Relaxed structures from a DFT study of interstitial V at the 90° Shockley partial in Si (Fd-3m)

They can include metastable forms and reference structures, such as a clean host or a free molecule. Learned potentials proposed many of the starting structures, and made any amorphous part.

The defect in the dipole's cell (Si576V, net moment 1 μB), relaxed in r2SCAN:
577
Lattice="18.8602 -18.9094 0.0129 21.0645 18.9094 -0.0214 0 0 15.3992" pbc="T T T"
Si 19.638 -16.15 0.02
Si 21.827 -15.347 0.019
Si 15.069 -12.997 0.016
Si 21.737 -12.99 0.014
Si 17.291 -12.202 0.017
Si 23.923 -12.16 0.011
Si 10.549 -9.863 0.018
Si 17.262 -9.837 0.013
Si 23.9 -9.818 0.007
Si 19.488 -9.052 0.011
Si 19.52 -6.691 0.011
Si 8.26 -5.882 0.011
Si 15.071 -5.896 0.005
Si 21.748 -5.901 0.007
Si 28.342 -5.93 0.016
Si 28.398 -3.589 0.029
Si 15.168 -3.529 0.004
Si 21.853 -3.543 0.009
Si 3.677 -2.757 0.021
Si 17.442 -2.756 0.004
Si 24.087 -2.752 0.002
Si 17.738 -0.407 0.013
Si 1.079 0.396 0.032
Si 19.977 0.397 -0.005
Si 20.26 2.746 0.006
Si 34.006 2.708 0.017
Si 7.337 2.791 0.001
Si 13.743 2.895 0.015
Si 22.51 3.543 0.007
Si 36.219 3.547 0.007
Si 15.953 3.604 0.006
Si 29.36 5.835 0.026
Si 16.018 5.939 0.008
Si 22.618 5.902 0.005
Si 31.608 6.645 0.002
Si 18.228 6.709 0.002
Si 24.862 6.679 0.008
Si 24.893 9.046 0.004
Si 11.623 9.058 -0.011
Si 18.251 9.055 0.004
Si 13.845 9.767 0.034
Si 20.459 9.846 -0.001
Si 27.128 9.83 0.016
Si 13.872 12.071 -0.003
Si 20.423 12.201 -0.005
Si 27.103 12.206 0.002
Si 16.077 12.896 -0.003
Si 22.631 12.993 -0.005
Si 22.533 15.352 -0.006
Si 18.154 16.151 -0.001
V 32.684 -4.461 0.065
Si 3.346 -0.397 0.082
Si 7.628 0.429 0.071
Si 29.328 3.44 0.051
Si 30.603 -2.828 0.173
Si 13.348 0.613 0.262
Si 31.136 -0.6 0.69
Si 11.134 0.617 1.254
Si 33.337 -0.616 1.671
Si 11.719 -3.423 1.806
Si 10.577 2.869 1.759
Si 16.321 -16.146 1.944
Si 18.522 -15.345 1.945
Si 18.422 -12.988 1.939
Si 25.026 -12.955 1.922
Si 13.896 -12.254 1.94
Si 20.629 -12.197 1.937
Si 13.893 -9.861 1.931
Si 20.598 -9.841 1.933
Si 27.19 -9.81 1.906
Si 16.133 -9.062 1.94
Si 29.407 -9.08 1.927
Si 9.431 -9.039 1.944
Si 22.807 -9.04 1.933
Si 29.422 -6.756 1.915
Si 16.168 -6.685 1.941
Si 22.838 -6.69 1.93
Si 9.436 -6.635 1.931
Si 18.415 -5.907 1.937
Si 25.053 -5.907 1.923
Si 11.687 -5.822 1.869
Si 25.145 -3.555 1.927
Si 4.832 -3.534 1.95
Si 18.519 -3.543 1.94
Si 33.743 -2.898 1.929
Si 20.77 -2.752 1.93
Si 27.362 -2.781 1.95
Si 14.057 -2.7 1.908
Si 21.045 -0.4 1.913
Si 27.613 -0.423 1.887
Si 23.316 0.391 1.864
Si 37.706 0.402 1.919
Si 23.62 2.74 1.92
Si 4.075 2.763 1.934
Si 16.967 2.755 1.936
Si 32.729 3.389 1.935
Si 19.194 3.545 1.933
Si 25.913 3.493 1.918
Si 6.226 3.611 1.905
Si 12.711 3.73 1.921
Si 32.72 5.804 1.925
Si 19.299 5.9 1.929
Si 25.988 5.869 1.923
Si 12.735 6.038 1.93
Si 14.953 6.731 1.936
Si 21.523 6.696 1.929
Si 8.344 6.775 1.861
Si 28.267 9.032 1.94
Si 21.557 9.055 1.928
Si 17.165 9.835 1.937
Si 23.782 9.846 1.927
Si 17.13 12.171 1.945
Si 23.756 12.21 1.924
Si 19.316 12.978 1.927
Si 25.979 13.009 1.927
Si 19.218 15.326 1.936
Si 21.399 16.142 1.921
Si 21.078 18.501 1.929
Si 31.608 -5.962 1.995
Si 7.056 -2.705 1.957
Si 14.529 -0.372 2.009
Si 4.477 0.416 2.001
Si 16.747 0.401 1.96
Si 30.379 2.657 2.037
Si 28.249 6.633 1.964
Si 14.966 9.057 1.964
Si 6.79 -0.338 2.107
Si 31.532 -3.633 2.156
Si 29.804 0.356 2.336
Si 11.233 -0.341 3.462
Si 34.25 0.333 3.686
Si 9.467 3.686 3.694
Si 26.09 -9.066 3.837
Si 12.776 -9.03 3.848
Si 26.101 -6.738 3.845
Si 12.793 -6.63 3.825
Si 28.32 -6.038 3.843
Si 24.077 -2.759 3.847
Si 10.658 -2.647 3.753
Si 24.292 -0.404 3.824
Si 36.562 -0.418 3.789
Si 1.1 0.405 3.848
Si 26.509 0.373 3.777
Si 33.983 2.702 3.831
Si 13.684 2.783 3.827
Si 22.524 3.539 3.846
Si 36.207 3.531 3.839
Si 22.63 5.903 3.848
Si 9.45 6.011 3.762
Si 24.876 6.684 3.846
Si 11.643 6.778 3.85
Si 24.912 9.06 3.847
Si 27.147 12.254 3.848
Si 22.624 12.984 3.849
Si 22.52 15.34 3.845
Si 18.094 16.143 3.842
Si 19.645 -16.145 3.87
Si 21.831 -15.341 3.87
Si 15.063 -13.012 3.86
Si 21.734 -12.99 3.862
Si 17.287 -12.214 3.862
Si 23.926 -12.192 3.856
Si 10.548 -9.868 3.865
Si 17.262 -9.849 3.859
Si 23.891 -9.849 3.854
Si 19.488 -9.06 3.858
Si 19.523 -6.7 3.856
Si 15.055 -5.869 3.863
Si 21.748 -5.905 3.854
Si 8.323 -5.802 3.865
Si 28.322 -3.731 3.859
Si 34.803 -3.624 3.878
Si 15.127 -3.492 3.869
Si 21.85 -3.55 3.851
Si 8.309 -3.387 3.855
Si 3.655 -2.765 3.866
Si 17.421 -2.743 3.866
Si 3.333 -0.405 3.871
Si 17.723 -0.394 3.921
Si 13.43 0.426 3.9
Si 19.995 0.395 3.872
Si 20.273 2.747 3.854
Si 26.985 2.701 3.879
Si 7.294 2.895 3.856
Si 15.902 3.55 3.858
Si 29.355 5.827 3.921
Si 15.995 5.9 3.861
Si 31.607 6.637 3.858
Si 18.212 6.679 3.856
Si 18.244 9.027 3.857
Si 11.639 9.098 3.855
Si 13.854 9.83 3.875
Si 20.45 9.833 3.855
Si 27.151 9.862 3.857
Si 13.849 12.157 3.881
Si 20.42 12.189 3.852
Si 16.03 12.949 3.864
Si 29.321 3.429 3.986
Si 30.441 -2.844 4.074
Si 7.702 0.605 4.123
Si 29.894 -0.587 4.549
Si 9.906 0.609 5.123
Si 27.684 -0.607 5.53
Si 10.444 2.853 5.627
Si 11.709 -3.433 5.739
Si 33.412 -0.432 5.722
Si 37.695 0.394 5.708
Si 8.356 6.75 5.713
Si 21.1 18.509 5.745
Si 16.297 -16.156 5.789
Si 18.505 -15.357 5.793
Si 18.412 -12.998 5.79
Si 25.023 -12.942 5.795
Si 13.94 -12.206 5.785
Si 20.621 -12.207 5.788
Si 20.587 -9.851 5.786
Si 13.915 -9.83 5.771
Si 27.195 -9.826 5.757
Si 22.795 -9.059 5.779
Si 29.401 -9.062 5.791
Si 9.43 -9.046 5.791
Si 16.151 -9.047 5.782
Si 16.181 -6.68 5.778
Si 22.82 -6.713 5.779
Si 29.403 -6.74 5.794
Si 9.435 -6.644 5.786
Si 31.608 -6.004 5.824
Si 18.426 -5.905 5.78
Si 25.032 -5.942 5.771
Si 11.682 -5.83 5.763
Si 4.818 -3.55 5.782
Si 25.088 -3.607 5.779
Si 18.532 -3.547 5.779
Si 27.296 -2.893 5.769
Si 20.782 -2.752 5.778
Si 33.707 -2.794 5.786
Si 7.027 -2.707 5.771
Si 14.017 -2.695 5.818
Si 21.064 -0.402 5.79
Si 4.316 0.409 5.823
Si 16.589 0.405 5.845
Si 23.302 0.403 5.773
Si 16.956 2.745 5.784
Si 4.077 2.774 5.783
Si 23.6 2.753 5.781
Si 19.191 3.534 5.778
Si 25.873 3.529 5.782
Si 32.859 3.51 5.79
Si 6.234 3.632 5.8
Si 12.658 3.586 5.753
Si 12.703 5.931 5.76
Si 19.299 5.891 5.779
Si 25.973 5.895 5.781
Si 32.784 5.883 5.777
Si 14.915 6.699 5.78
Si 21.525 6.685 5.775
Si 28.228 6.669 5.814
Si 14.936 9.04 5.793
Si 21.559 9.046 5.776
Si 28.258 9.053 5.789
Si 17.147 9.813 5.776
Si 23.783 9.834 5.774
Si 17.126 12.154 5.774
Si 23.755 12.199 5.77
Si 19.309 12.985 5.771
Si 25.974 12.995 5.771
Si 19.209 15.342 5.766
Si 21.398 16.146 5.767
Si 31.586 -3.683 5.912
Si 6.525 -0.372 5.883
Si 14.265 -0.334 5.946
Si 30.635 2.686 5.895
Si 31.231 0.379 6.191
Si 9.813 -0.372 7.308
Si 26.77 0.336 7.545
Si 10.408 -2.679 7.596
Si 24.449 -0.41 7.642
Si 34.515 0.369 7.61
Si 9.463 3.677 7.586
Si 9.441 6 7.639
Si 19.638 -16.149 7.719
Si 21.826 -15.347 7.719
Si 15.07 -12.997 7.716
Si 21.737 -12.99 7.713
Si 17.292 -12.202 7.717
Si 23.922 -12.16 7.711
Si 10.549 -9.864 7.718
Si 17.262 -9.836 7.712
Si 23.899 -9.818 7.707
Si 12.785 -9.051 7.698
Si 19.487 -9.052 7.71
Si 26.107 -9.037 7.683
Si 12.815 -6.666 7.675
Si 19.52 -6.691 7.71
Si 26.131 -6.697 7.696
Si 8.261 -5.881 7.71
Si 15.071 -5.896 7.705
Si 21.748 -5.902 7.705
Si 28.345 -5.931 7.717
Si 28.385 -3.586 7.728
Si 34.808 -3.638 7.684
Si 8.185 -3.508 7.699
Si 15.168 -3.53 7.704
Si 21.851 -3.543 7.708
Si 3.677 -2.756 7.72
Si 17.442 -2.757 7.704
Si 24.085 -2.752 7.7
Si 17.738 -0.408 7.713
Si 36.724 -0.413 7.666
Si 1.079 0.397 7.732
Si 19.977 0.395 7.695
Si 20.261 2.744 7.706
Si 27.023 2.696 7.67
Si 34.014 2.705 7.718
Si 7.338 2.792 7.7
Si 13.743 2.895 7.714
Si 22.51 3.542 7.706
Si 36.223 3.548 7.707
Si 15.953 3.604 7.703
Si 29.361 5.833 7.724
Si 16.017 5.939 7.703
Si 22.619 5.9 7.705
Si 31.609 6.644 7.702
Si 11.646 6.741 7.68
Si 18.228 6.706 7.701
Si 24.863 6.678 7.708
Si 24.895 9.046 7.704
Si 11.645 9.063 7.687
Si 18.251 9.052 7.703
Si 13.851 9.823 7.721
Si 20.458 9.847 7.698
Si 27.129 9.832 7.716
Si 13.83 12.155 7.741
Si 20.427 12.203 7.694
Si 27.105 12.207 7.702
Si 16.024 12.937 7.686
Si 22.634 12.995 7.694
Si 22.533 15.354 7.693
Si 18.103 16.131 7.692
Si 3.346 -0.397 7.781
Si 7.628 0.429 7.771
Si 29.331 3.436 7.751
Si 30.598 -2.852 7.865
Si 13.348 0.613 7.962
Si 31.138 -0.609 8.373
Si 11.134 0.617 8.953
Si 33.341 -0.61 9.372
Si 11.719 -3.423 9.505
Si 10.577 2.868 9.458
Si 16.321 -16.148 9.645
Si 18.522 -15.345 9.645
Si 18.422 -12.989 9.639
Si 25.023 -12.958 9.621
Si 13.896 -12.255 9.639
Si 20.629 -12.198 9.636
Si 13.893 -9.862 9.631
Si 20.597 -9.841 9.632
Si 27.187 -9.819 9.604
Si 16.132 -9.062 9.639
Si 29.405 -9.096 9.622
Si 9.431 -9.039 9.644
Si 22.805 -9.042 9.632
Si 29.405 -6.776 9.628
Si 16.167 -6.686 9.641
Si 22.835 -6.691 9.629
Si 9.436 -6.635 9.631
Si 18.415 -5.907 9.636
Si 25.051 -5.909 9.621
Si 11.688 -5.822 9.569
Si 25.137 -3.557 9.626
Si 4.832 -3.533 9.649
Si 18.519 -3.544 9.64
Si 33.75 -2.901 9.627
Si 20.77 -2.753 9.631
Si 14.057 -2.7 9.608
Si 21.045 -0.401 9.614
Si 27.61 -0.426 9.587
Si 23.315 0.39 9.565
Si 37.704 0.399 9.619
Si 23.62 2.739 9.619
Si 4.074 2.761 9.634
Si 16.966 2.756 9.634
Si 32.732 3.384 9.635
Si 19.194 3.544 9.632
Si 25.913 3.492 9.617
Si 6.225 3.609 9.604
Si 12.711 3.73 9.62
Si 32.72 5.8 9.624
Si 19.299 5.898 9.627
Si 25.988 5.869 9.623
Si 12.735 6.038 9.628
Si 14.952 6.734 9.629
Si 21.523 6.696 9.628
Si 8.341 6.768 9.56
Si 28.267 9.033 9.638
Si 14.958 9.059 9.638
Si 21.557 9.055 9.626
Si 17.157 9.841 9.627
Si 23.782 9.846 9.626
Si 17.127 12.184 9.619
Si 23.76 12.211 9.622
Si 19.316 12.986 9.62
Si 25.982 13.01 9.626
Si 19.209 15.336 9.617
Si 21.394 16.142 9.617
Si 21.077 18.501 9.628
Si 31.6 -6.019 9.706
Si 27.353 -2.783 9.652
Si 7.056 -2.704 9.656
Si 14.529 -0.372 9.708
Si 4.477 0.415 9.701
Si 16.747 0.401 9.66
Si 30.382 2.65 9.736
Si 28.249 6.634 9.661
Si 31.581 -3.697 9.788
Si 6.791 -0.338 9.806
Si 29.805 0.344 10.03
Si 11.233 -0.34 11.161
Si 34.244 0.326 11.394
Si 9.467 3.684 11.393
Si 26.088 -9.069 11.536
Si 12.776 -9.031 11.547
Si 26.093 -6.742 11.546
Si 12.793 -6.631 11.525
Si 28.309 -6.042 11.549
Si 24.076 -2.759 11.549
Si 10.658 -2.647 11.453
Si 24.292 -0.404 11.525
Si 36.558 -0.423 11.489
Si 1.101 0.405 11.546
Si 26.509 0.372 11.478
Si 33.98 2.697 11.536
Si 13.684 2.783 11.526
Si 22.523 3.54 11.545
Si 36.204 3.529 11.538
Si 22.629 5.903 11.547
Si 9.45 6.009 11.462
Si 24.876 6.684 11.545
Si 11.642 6.775 11.549
Si 18.241 9.033 11.548
Si 24.911 9.06 11.546
Si 20.422 12.191 11.543
Si 27.147 12.254 11.547
Si 16.032 12.948 11.546
Si 22.626 12.984 11.544
Si 22.519 15.34 11.54
Si 18.095 16.139 11.538
Si 19.645 -16.146 11.57
Si 21.83 -15.342 11.57
Si 15.062 -13.013 11.56
Si 21.733 -12.991 11.562
Si 17.286 -12.215 11.562
Si 23.925 -12.194 11.556
Si 10.547 -9.869 11.564
Si 23.889 -9.851 11.553
Si 17.262 -9.85 11.559
Si 19.487 -9.061 11.557
Si 19.522 -6.701 11.555
Si 15.055 -5.869 11.563
Si 21.746 -5.905 11.554
Si 8.323 -5.802 11.564
Si 28.312 -3.736 11.563
Si 21.85 -3.55 11.552
Si 34.805 -3.627 11.578
Si 15.127 -3.492 11.569
Si 8.309 -3.387 11.554
Si 3.654 -2.766 11.565
Si 17.421 -2.743 11.566
Si 3.333 -0.405 11.57
Si 17.723 -0.393 11.621
Si 13.43 0.426 11.6
Si 19.995 0.396 11.572
Si 20.272 2.747 11.554
Si 26.983 2.701 11.578
Si 7.293 2.894 11.556
Si 15.902 3.553 11.556
Si 29.353 5.827 11.616
Si 15.995 5.904 11.555
Si 31.606 6.636 11.556
Si 18.211 6.684 11.55
Si 11.641 9.094 11.554
Si 13.861 9.81 11.567
Si 20.448 9.835 11.55
Si 27.15 9.862 11.556
Si 13.863 12.129 11.583
Si 30.438 -2.85 11.693
Si 29.318 3.429 11.681
Si 7.702 0.604 11.823
Si 29.9 -0.602 12.246
Si 9.906 0.609 12.823
Si 27.685 -0.612 13.228
Si 10.444 2.853 13.327
Si 11.709 -3.433 13.438
Si 33.394 -0.439 13.431
Si 37.694 0.395 13.403
Si 8.355 6.748 13.412
Si 21.1 18.509 13.443
Si 16.296 -16.155 13.488
Si 18.505 -15.357 13.493
Si 18.411 -12.998 13.49
Si 25.022 -12.944 13.495
Si 13.938 -12.207 13.485
Si 20.621 -12.208 13.488
Si 20.587 -9.852 13.485
Si 13.914 -9.831 13.471
Si 27.192 -9.829 13.456
Si 22.795 -9.059 13.478
Si 29.397 -9.063 13.487
Si 9.429 -9.046 13.49
Si 16.15 -9.048 13.481
Si 16.181 -6.681 13.477
Si 22.818 -6.713 13.48
Si 29.394 -6.742 13.499
Si 9.434 -6.645 13.486
Si 31.604 -6.044 13.493
Si 18.426 -5.905 13.48
Si 25.028 -5.942 13.472
Si 11.681 -5.831 13.463
Si 31.554 -3.68 13.524
Si 4.816 -3.551 13.481
Si 25.089 -3.607 13.48
Si 18.532 -3.547 13.478
Si 27.299 -2.895 13.474
Si 20.783 -2.752 13.478
Si 33.721 -2.779 13.474
Si 7.026 -2.708 13.471
Si 14.017 -2.695 13.517
Si 21.064 -0.402 13.49
Si 4.316 0.408 13.522
Si 16.588 0.407 13.544
Si 23.302 0.403 13.473
Si 16.955 2.749 13.483
Si 4.077 2.773 13.483
Si 23.599 2.753 13.481
Si 19.19 3.537 13.476
Si 25.872 3.529 13.482
Si 32.85 3.508 13.489
Si 6.234 3.63 13.5
Si 12.658 3.585 13.453
Si 12.703 5.93 13.459
Si 19.297 5.896 13.476
Si 25.972 5.895 13.481
Si 32.781 5.882 13.476
Si 14.917 6.693 13.482
Si 21.524 6.687 13.473
Si 28.228 6.667 13.512
Si 14.944 9.034 13.488
Si 21.557 9.047 13.473
Si 28.258 9.052 13.488
Si 17.151 9.816 13.472
Si 23.782 9.833 13.473
Si 17.13 12.155 13.455
Si 23.752 12.199 13.468
Si 19.313 12.981 13.464
Si 25.972 12.994 13.471
Si 19.216 15.336 13.455
Si 21.403 16.146 13.466
Si 6.525 -0.373 13.583
Si 14.265 -0.333 13.646
Si 30.622 2.687 13.591
Si 31.217 0.381 13.899
Si 9.812 -0.372 15.008
Si 26.773 0.336 15.243
Si 10.407 -2.68 15.296
Si 24.452 -0.41 15.341
Si 34.503 0.368 15.309
Si 9.462 3.675 15.286
Si 9.438 5.997 15.34
Si 12.785 -9.051 15.398
Si 26.108 -9.035 15.382
Si 12.815 -6.666 15.375
Si 26.13 -6.696 15.396
Si 34.895 -3.634 15.362
Si 8.184 -3.509 15.398
Si 36.718 -0.399 15.363
Si 27.022 2.697 15.369
Si 11.643 6.735 15.38
